* MoRbNS₂ [Cmcm, No. 63]: r²SCAN+rVV10 net spin moment 0.00 μB per atom
* Rh₇Ti [Fm-3m, No. 225]: DFT (PBE) net spin moment 0.00 μB per atom
* ScCuGe [P63mc]: DFT (PBE) net spin moment 0.00 μB per atom
* Pd₁₂Fe₃Ce [R-3m, No. 166]: r2SCAN meta-GGA net spin moment 0.83 μB per atom
* U4TiC3 [R-3m]: r2SCAN meta-GGA (remark: the magnetic order is undecided) net spin moment 0.25 μB per atom
* MnLi₅N₂ [P6/mmm, No. 191]: r2SCAN meta-GGA (remark: the magnetic order is undecided) net spin moment 0.00 μB per atom
* Sn₂Hf₃K₄S₁₀ [P-1, No. 2]: r²SCAN+rVV10 net spin moment 0.00 μB per atom
* Al₃FeZn₂O₈ [R-3m, No. 166]: r²SCAN+U net spin moment 0.00 μB per atom
* Ti2FeRhSb2 [R3m]: r2SCAN meta-GGA net spin moment 0.00 μB per atom
* Mn₂ZrSi₂ [I4/mmm, No. 139]: DFT (PBE) net spin moment 0.78 μB per atom
* olivine-type Mn₂SiS₄: r2SCAN meta-GGA net spin moment 0.00 μB per atom
* FeLiF₃ [Fddd, No. 70]: r²SCAN+U (remark: the magnetic order is undecided) net spin moment 0.80 μB per atom
* La2Fe2Co12Zn3 [Cm]: r2SCAN meta-GGA net spin moment 1.31 μB per atom
* ReSr₂LiO₆ [I4/m, No. 87]: r2SCAN meta-GGA net spin moment 0.00 μB per atom
* FeNiLiO₄ [P2/m, No. 10]: r2SCAN meta-GGA net spin moment 0.00 μB per atom
* CdTeF₆ [R-3, No. 148]: r2SCAN meta-GGA net spin moment 0.00 μB per atom
* Ru₄GdSi₃B [P4/nmm, No. 129]: DFT (PBE) net spin moment 0.77 μB per atom
* ordered In₀.₅Al₀.₅S [C2/m, No. 12]: r2SCAN meta-GGA net spin moment 0.00 μB per atom
* ZnLa₂O₄ [I4/mmm, No. 139]: HSE06 hybrid DFT net spin moment 0.00 μB per atom
* Cd₂MgS₃ [Imm2, No. 44]: r²SCAN+rVV10 net spin moment 0.00 μB per atom
* Zr5Sn3C [P63/mcm]: r2SCAN meta-GGA net spin moment 0.00 μB per atom
* Ga₄Eu₃Si₂ [P-62m, No. 189]: r2SCAN meta-GGA net spin moment 0.78 μB per atom
* BiRbP₂O₇ [Cm, No. 8]: r2SCAN meta-GGA net spin moment 0.00 μB per atom
* GaRh₆LiH [F-43m, No. 216]: r2SCAN meta-GGA net spin moment 0.00 μB per atom